First-principles data

methylated amorphous SiO2 with 2.8 Si-CH3/nm² and 1.4 OH/nm² (model of SiOCH), reaction O-H* + HfCl4 → O-HfCl3* + HCl at a full inhibitor layer of acetic acid (bound by AcOH + OH* → C2H3O2* + H2O; 0.7 per nm²), 1.45 nm² slab cell, gas phase at 10 Pa by transition-state theory on r2SCAN+rVV10 (remark: not checked against measurements; one patch of a glass that a learned potential made; the slab may have a lower form; with estimated vibrations) -> Arrhenius activation energy for reaction from the adsorbed state (250 °C) 1.26 eV, lg(A/s⁻¹) for the forward reaction of the adsorbed reactant, T = 250 °C 13.1, decadic logarithm of the rate coefficient in s⁻¹ for reaction out of the adsorbed state at 250 °C 0.9, decadic logarithm of the reverse reaction rate constant, k in s⁻¹, at 250 °C 9.9, EA (Arrhenius) for volatile product desorption at 250 °C 0.17 eV, base-10 logarithm of the Arrhenius A factor for release of the gaseous product from the surface, in s⁻¹, at 250 °C 14.0
amorphous Si3N4 with 4.3 NH2 and 4.3 NH per nm², carrying the product of N-H* + Ru(EtCp)(dmpd) → N-Ru(EtCp)* + Hdmpd, reaction Ru(EtCp)* + H2 → RuH(EtCp)* + H* (with that H on an atom that held the fragment), 1.16 nm² slab cell, gas phase at 10 Pa by transition-state theory on ωB97M-V//r2SCAN+rVV10 (remark: not checked against measurements; a higher saddle may lie on the way; an unconfirmed saddle; from a constrained structure, not a true saddle; includes a rearrangement of the surface; its edge-sharing tetrahedra may be unusually reactive; one patch of a glass that a learned potential made; the precursor's own reaction is doubtful; the reference surface relaxed to a lower form; the slab has a lower form) -> Arrhenius activation energy for reaction from the adsorbed state (250 °C) 0.84 eV, decadic logarithm of the rate coefficient in s⁻¹ for reaction out of the adsorbed state at 250 °C 4.9, log10 of the forward rate per site in s⁻¹ at 250 °C, ignoring the reverse reaction -3.6
bare ruthenium(0001), reaction RuCp2 → C10H9Ru* + H* (by C-H scission; RuCp2 = bis(cyclopentadienyl)ruthenium) at a full inhibitor layer of 3-hexyne (bound by hexyne → C6H9* + ½ H2; 3.2 per nm²), less one molecule per cell,, 1.57 nm² slab cell, gas phase at 10 Pa by transition-state theory on rev-vdW-DF2//r2SCAN+rVV10 (remark: not checked against measurements; an unconfirmed saddle; with estimated vibrations) -> Arrhenius activation energy for reaction from the adsorbed state (250 °C) 1.13 eV, decadic logarithm of the rate coefficient in s⁻¹ for reaction out of the adsorbed state at 250 °C 1.2, decadic logarithm of the reverse reaction rate constant, k in s⁻¹, at 250 °C 8.8, log10 of the reaction probability at 250 °C -11.8
bare tungsten(110), reaction Mo(PhEt)2 → C16H19Mo* + H* (by C-H scission; Mo(PhEt)2 = bis(ethylbenzene)molybdenum) at a full inhibitor layer of acetylacetone (enol) (bound by Hacac → C5H7O2* + ½ H2; 2.7 per nm²), 1.48 nm² slab cell, gas phase at 10 Pa by transition-state theory on optB88-vdW//r2SCAN+rVV10 (remark: not checked against measurements; an unconfirmed saddle; with estimated vibrations) -> Arrhenius activation energy for reaction from the adsorbed state (250 °C) 1.49 eV, decadic logarithm of the rate coefficient in s⁻¹ for reaction out of the adsorbed state at 250 °C -2.7, decadic logarithm of the reverse reaction rate constant, k in s⁻¹, at 250 °C 11.3, log10 of the reaction probability at 250 °C -13.2